Computed values

Compound; Symmetry; Functional; Result; experiment
perovskite yttrium scandate; -; r²SCAN; "gap slope with pressure 9.5 meV/GPa; theoretical gap slope with log volume -1.66 eV; theoretical least direct gap slope with log volume -1.66 eV; hydrostatic bulk modulus 176 GPa"; -
Ba3ScAs3; P21/c; r2SCAN+rVV10; "gap slope with pressure -14.6 meV/GPa; theoretical gap slope with log volume 0.50 eV; theoretical least direct gap slope with log volume 1.23 eV; hydrostatic bulk modulus 34.5 GPa"; -
BaMgSbH; P3m1; r2SCAN+rVV10; "gap slope with pressure -1.5 meV/GPa; theoretical gap slope with log volume 0.05 eV; hydrostatic bulk modulus 34.2 GPa"; -
Zr2FeNiSb2; I-42d; r²SCAN; "gap slope with pressure 2.9 meV/GPa; theoretical gap slope with log volume -0.41 eV; theoretical least direct gap slope with log volume -0.91 eV; hydrostatic bulk modulus 141 GPa"; -
ZnCoTeO6; P-31c; r2SCAN+U; "gap slope with pressure -14.4 meV/GPa; theoretical gap slope with log volume 2.10 eV; theoretical least direct gap slope with log volume 2.26 eV; log moment slope with log volume 1.01; hydrostatic bulk modulus 146 GPa"; -
wurtz-kesterite copper zinc silicon sulfide; -; r²SCAN; "gap slope with pressure 63.9 meV/GPa; theoretical gap slope with log volume -5.49 eV; theoretical least direct gap slope with log volume -5.49 eV; hydrostatic bulk modulus 85.9 GPa"; -
Ga3BN4; Cm; r²SCAN; "gap slope with pressure 24.7 meV/GPa; theoretical gap slope with log volume -5.36 eV; theoretical least direct gap slope with log volume -5.36 eV; hydrostatic bulk modulus 217 GPa"; -
iridium triarsenide (IrAs3); Im-3; r²SCAN; "gap slope with pressure 31.3 meV/GPa; theoretical gap slope with log volume -4.49 eV; theoretical least direct gap slope with log volume -4.49 eV; hydrostatic bulk modulus 143 GPa"; bulk modulus = 150 GPa (skutterudite)
Hg2CdS3; Cmc21; r2SCAN+rVV10; "gap slope with pressure 26.7 meV/GPa; theoretical gap slope with log volume -1.65 eV; theoretical least direct gap slope with log volume -1.65 eV; hydrostatic bulk modulus 62.0 GPa"; -
zinc sulfate (ZnSO4); F-43m; r²SCAN; "gap slope with pressure 114 meV/GPa; theoretical gap slope with log volume -9.00 eV; theoretical least direct gap slope with log volume -9.01 eV; hydrostatic bulk modulus 79.0 GPa"; -
Ba3F8; Cm; r²SCAN; "gap slope with pressure -19.0 meV/GPa; theoretical gap slope with log volume 0.59 eV; theoretical least direct gap slope with log volume 0.50 eV; log moment slope with log volume 0.02; hydrostatic bulk modulus 30.9 GPa"; -
MgZrNi2Bi2; I-42d; r²SCAN; "gap slope with pressure 1.9 meV/GPa; theoretical gap slope with log volume -0.18 eV; theoretical least direct gap slope with log volume 0.29 eV; hydrostatic bulk modulus 97.7 GPa"; -